Simulation summary

According to r²SCAN+rVV10 with HSE06 band edges, substitutional manganese on the magnesium site (Mn$_\text{Mg}$) in As$_{2}$Mg$_{2}$Sr in P-3m1 (at the chemical potential limit most favorable to the defect) (remark: further charges may be stable) has a formation energy for E$_{F}$ in the middle of the band gap of 0.19 eV.
At the r²SCAN with HSE06 band edges level, Eu on Bi's site in BiBO3 in P21/c (in the growth that favours it most) shows a formation energy for E$_{F}$ in the middle of the band gap of 0.61 eV.